Simulation summary

Compound	Case	Method	Remark	Molecular adsorption energy (negative if bound) [eV]
amorphous HfO2 with 6.7 OH per nm²	(cyclopentadienyl)tris(dimethylamido)hafnium adsorbed on a full inhibitor layer of 1-hexyne (bound by BuCCH + OH* → C6H9* + H2O; 5.0 per nm²), 1.19 nm² cell	ωB97M-V//r2SCAN+rVV10	not checked against measurements; one patch of a glass that a learned potential made	-0.96